When CdGa2 in I4/mmm (on the lattice of InGa2) is calculated with r²SCAN, the calculated band-gap energy is 0.00 eV.